According to optPBE-vdW, Sn4Se3SC4N4F4 (Pm, no. 6) has a ΔH_mix relative to SnSCNF (Pnma) and SnSeCNF (Pnma) of 0.132 meV/atom.
According to B3LYP, Sn2SeSC2N2F2 (Pmn21, no. 31) (remark: doubtful: it includes the strain energy of another functional's geometry) has a ΔH_mix relative to SnSCNF (Pnma) and SnSeCNF (Pnma) of 0.091 meV/atom.